First-principles data

Calculations on ordered Rb₀.₂Cs₀.₂K₀.₆F [Cm] with DFT-PBEsol yield an ε_∞ (isotropic average) of 2.154 and a directionally averaged long-wavelength refractive index of 1.468.